Computed values

* intermetallic ZrIr2Sn [Cmcm]: PET-OMAD-S (machine-learned potential) G_H 58.36 GPa, modulus of elasticity (Hill average) 157.6 GPa, maximum phonon frequency at Γ (simulation cell) 219.5 cm^-1, ν (Hill average) 0.350, polycrystalline P-wave velocity 4.247 km s⁻¹, transverse acoustic velocity v_T in polycrystalline form 2.039 km s⁻¹
* NbGeO4 [Cmmm], 1 + 1 superlattice: MACE-MPA-0 (machine-learned potential) G_H 93.22 GPa, modulus of elasticity (Hill average) 240.4 GPa, maximum phonon frequency at Γ (simulation cell) 609.4 cm^-1, ν (Hill average) 0.289, polycrystalline P-wave velocity 7.425 km s⁻¹, transverse acoustic velocity v_T in polycrystalline form 4.043 km s⁻¹
* niobium ruthenium germanide (Nb2Ru3Ge2) [R3m]: PET-OMat-S (machine-learned potential) G_H 77.21 GPa, modulus of elasticity (Hill average) 205.6 GPa, elastic stiffness c11 319.6 GPa, elastic stiffness c12 153.3 GPa, elastic stiffness c13 147.8 GPa, elastic stiffness c33 296.8 GPa
* magnesium zinc oxide (MgZnO2) [P3m1], 2 + 2 superlattice: HSE06 G_H 49.53 GPa, modulus of elasticity (Hill average) 132.4 GPa, ν (Hill average) 0.336, polycrystalline P-wave velocity 6.870 km s⁻¹, transverse acoustic velocity v_T in polycrystalline form 3.413 km s⁻¹, Debye temperature from elastic constants 499.7 K